We ran PBEsol on Ga2Al6N4SbAs3 (Cm) and found that its ρ is 4.448 g/cm3, its mean nearest-neighbour distance is 2.082 Å, its cell length a is 12.49 Å, its unit-cell parameter b is 7.638 Å, its lattice parameter c is 6.341 Å and its interaxial angle β in the conventional cell is 119.7 °.